At the rev-vdW-DF2 level, a Sc_W center in ordered W0.5Mo0.5Te2 (space group P-6m2, hexagonal) (1-in-4 doping, with -1.6% equibiaxial strain parallel to (0001)) (remark: doubtful) shows a substitutional energy of -1.05 eV. At the r²SCAN level, a neutral V_Na center (14-fold site) in Pt3NaB (space group P6/mmm, hexagonal) (pure-element reservoirs, 30-atom supercell) shows a ΔEf of 1.69 eV. According to PET-OMAD-S (machine-learned potential), Hf3P2S3 (space group P-62m, hexagonal) has an atomic volume of 18.7 Å^3/atom. At the PBE level, a (11-20)-oriented surface of ordered Ta0.5Nb0.5C (space group P-6m2, hexagonal) (4.5 Å slab) (remark: doubtful: it includes the strain energy of another functional's geometry) shows a surface energy per unit area of 2.57 J m-2.